Calculated properties

rev-vdW-DF2//r2SCAN+rVV10 run on F-terminated m-HfO2(-111) (18.3 F nm⁻²), reaction Hf(py)* + 4 F* → Hf vacancy + HfF4(py)(g) (py = pyridine) at a top Hf atom (originally bonded to 6 F; already out on the surface, 6.3 Å from its lattice site), restructured surface, 1.31 nm² supercell (remark: not checked against measurements; the surface has many rebuilt forms, and lower ones may exist; the surface is metastable, as it has a lower form) finished: desorption energy of the volatile etch product = 2.42 eV